Computed values

Crystal; Case; Theory; Remark; Result
silicon; germanium-carbon pair (Ge_Si–C_i), charge 0, Cs symmetry, local vibrational mode: the highest of 2; DFT (r2SCAN); -; change in harmonic wavenumber when the defect's carbon-12 atom is replaced by carbon-13 -30.2 cm⁻¹
monoclinic hafnium oxide; sulfur-strontium pair (S_O–Sr_Hf), charge +4, at a 3-fold site of O, C1 symmetry, local vibrational mode: the highest of 3, mainly a stretch of O-S; DFT (r2SCAN); its lab check passed, but had no case like this; "harmonic isotope shift for ³²S → ³⁴S at the S atom of the defect -9.1 cm⁻¹; change in harmonic vibrational frequency on ¹⁸O labelling of one ¹⁶O lying 1.54 Å from the S of the defect -30.9 cm⁻¹"